DFT results

According to rev-vdW-DF2, a 2D sheet of monoclinic Hf2 Pt1 Se10 Sn2 [#8] (2 ML) has an ionization potential of 5.89 eV.
At the HSE level, the (10-10) surface of AlTiSiN [P63mc] (4.9 Å film) (remark: doubtful: this k-mesh is coarse for a metal) shows an ionization potential of 3.80 eV.
According to PBEsol+U, a 2D sheet of Pt1 S2 has an ionization potential of 6.35 eV.
According to GGA-PBEsol, the (001) surface of CsVS2 [C2/c] (10.3 Å film) has an ionization potential of 3.90 eV.
According to r2SCAN+rVV10, a 2D sheet of Cu1 Ge1 O3 has an ionization potential of 6.91 eV.
At the HSE level, tetragonal Au1 Cl1 Fr1 I2 (100) [#139] (8.1 Å thin film) shows an ionization potential of 6.49 eV.
At the HSE06+D3 level, a sheet of CeH2P2O6 [P-3m1] (2 layers) shows an ionization potential of 7.81 eV.
According to GGA-PBEsol, a film with its surfaces parallel to the (100) planes of Al2 B1 P3 (thickness ≈ 7 Å, indices referred to the ordered cell, N substituted for the outermost P) has an ionization potential of 4.82 eV.
According to N12, a sheet of V2O5 [P21/c] (2 layers) has an ionization potential of 8.75 eV.
According to HSE, a sheet of MnBr2 [P63mc] (3 layers) (remark: doubtful) has an ionization potential of 7.10 eV.
At the r2SCAN+D3(BJ)-ATM level, hexagonal Lu1 O6 Sc1 Y2 (11-20) [#187] (3.6 Å thin film) shows an ionization potential of 5.53 eV.
According to r²SCAN, a 2D sheet of monoclinic S6 Ti1 Zr2 [#12] (2 ML) has an ionization potential of 6.52 eV.
At the SOGGA level, orthorhombic F1 H3 K2 Mg1 (100) [#71] (9.9 Å thin film) shows an ionization potential of 4.01 eV.
At the GGA-PBEsol level, double perovskite Ba2CaWO6 (110) [#225] (8.9 Å thin film) shows an ionization potential of 5.34 eV.
At the LDA level, the (001) surface of NaHF2 [Pnnm] (8.6 Å film) shows an ionization potential of 8.15 eV.
According to HSE, the (010) surface of AlNbO4 [C2/c] (10.1 Å film) has an ionization potential of 8.02 eV.
According to HISS, the (101) surface of scheelite-type CaMoO4 [I41/a] (4.7 Å film) has an ionization potential of 8.97 eV.
According to SG4, monoclinic Pb4 Se4 Sn1 Te1 (010) [#8] (8.7 Å thin film) has an ionization potential of 4.38 eV.
At the PBEsol+D3(BJ) level, a 2D sheet of Bi2 S3 Sb2 Te3 shows an ionization potential of 5.09 eV.
According to LDA, cubic Au1 Ba2 P1 (110) [#225] (8.3 Å thin film) has an ionization potential of 3.26 eV.
At the HSE level, orthorhombic Bi1 La1 O3 (100) [#62] (6.5 Å thin film) shows an ionization potential of 6.00 eV.
At the r²SCAN level, a 2D sheet of Ga5 In1 Se3 Te3 (remark: doubtful) shows an ionization potential of 5.47 eV.
At the r2SCAN+rVV10 level, trigonal Hg1 S4 Zn3 (11-20) [#156] (5.8 Å thin film) shows an ionization potential of 6.31 eV.
According to GGA-PBEsol, rhombohedral Mg1 N2 Ti1 (11-20) [#166] (13.5 Å thin film) has an ionization potential of 4.07 eV.
At the GGA-PBEsol level, the (100) surface of Cs2CuAuCl6 [I4/mmm] (3.6 Å film) shows an ionization potential of 5.32 eV.
At the r²SCAN level, orthorhombic Br2 Li5 N1 (010) [#71] (9.0 Å thin film) shows an ionization potential of 2.95 eV.
According to r²SCAN, the (001) surface of GdInO3 [Pnma] (8.3 Å film) has an ionization potential of 5.99 eV.
According to HSE, trigonal Ba1 Fe1 O6 Te1 (11-20) [#149] (10.2 Å thin film) has an ionization potential of 7.70 eV.
At the HSE level, rhombohedral As1 Ca1 H1 Zn1 (11-20) [#166] (10.2 Å thin film) shows an ionization potential of 4.52 eV.
At the vdW-DF3-opt2 level, orthorhombic Br4 Cu2 K1 Li1 (001) [#23] (12.5 Å thin film) shows an ionization potential of 5.63 eV.
According to TM, a (10-10) film of MgCd3Zn2S6 (about 12 Å thick ({11-20} on the underlying hexagonal axes), with Te for the outermost S) has an ionization potential of 5.96 eV.
At the r²SCAN level, orthorhombic Ca2 Na3 O6 Ta1 (001) [#70] (14.6 Å thin film) shows an ionization potential of 3.87 eV.